When triclinic Cu16PdB16Se15S16 (space group P1) is calculated with r²SCANh, the density is 5.05 g/cm³.
When tetragonal Nb5MoSb2 (space group P42/nnm) is calculated with r2SCAN, the volume is 18.0 Å³ per atom.
We ran r²SCANh on Sr2SnGe3(PO4)6 (space group P-1) and found that its volume is 12.3 Å³ per atom.
We ran r2SCAN on triclinic TaSb3O10 (space group P1) and found that its net moment is 0.00 μB per atom.
When rhombohedral Sc7Hg4B12 (space group R-3m) is calculated with r2SCAN, the energy of formation is -0.73 eV per atom.
When K4Na4Tl3InAl4F24 (space group P-42m) is calculated with HSE06, the calculated band gap is 5.55 eV.
When monoclinic K2PbZnO4 (space group P2/c) is calculated with HSE06, the calculated least direct gap is 2.79 eV.
When monoclinic LiTi2B6 (space group C2/m) is calculated with PBEsol, the energy of formation is -0.73 eV per atom.